{"compound": "Ag2O3Si", "space_group": "C2/c", "method": "HSE06", "calculated band-gap energy [eV]": 2.9}
{"compound": "Hf3Te2", "space_group": "P4/mnc", "method": "optB86b-vdW", "mean atomic volume [A^3/atom]": 26}
{"compound": "CaTe", "space_group": "P63/mmc", "method": "HSE06", "calculated E_g (direct) [eV]": 3.16}
{"compound": "W2Si3", "space_group": "I4/mmm", "system": "(103) surface", "method": "r2SCAN", "work function φ [eV]": 4.7}